With r²SCAN, we obtain for W2Ba3O9 in #166 an electron effective mass of 1.20 electron masses.
With r²SCAN, we obtain for PaSrO2N in #140 an electron effective mass of 6.30 electron masses.
Calculations on RhCoKF6 in #149 with r²SCAN+U yield an electron effective mass of 14.00 electron masses.
Calculations on AuGdLa2O6 in #2 with r²SCAN yield an electron effective mass of 2.10 electron masses.
Calculations on RbGeBr2Cl in #123 with r²SCAN+rVV10 yield an electron effective mass of 0.19 electron masses.
Calculations on SrNa2Br2Cl2 in #12 with r²SCAN+rVV10 yield an electron effective mass of 0.39 electron masses.
Calculations on Ti2CaO5 in #55 with r²SCAN yield an electron effective mass of 2.40 electron masses.
Calculations on MnMgCs2F6 in #160 with r²SCAN+U yield an electron effective mass of 0.53 electron masses.
With r²SCAN+rVV10, we obtain for PuTl3Sb2S6 in #2 an electron effective mass of 0.44 electron masses.
With r²SCAN+rVV10, we obtain for PaCaNaS4 in #74 an electron effective mass of 6.90 electron masses.
With r²SCAN+U+rVV10, we obtain for Co2AgK3Cl8 in #164 an electron effective mass of 10.00 electron masses.
With r²SCAN+U, we obtain for Mo2Dy5O12 in #5 an electron effective mass of 3.10 electron masses.
With r²SCAN+U, we obtain for V4O5F7 in #1 an electron effective mass of 2.20 electron masses.
With r²SCAN, we obtain for Tl3HSe2O8 in C2/m an electron effective mass of 1.30 electron masses.
With r²SCAN+rVV10, we obtain for C15H18F2O4 in P21 an electron effective mass of 20.00 electron masses.
With r²SCAN, we obtain for LiBF4·H2O in #52 an electron effective mass of 0.66 electron masses.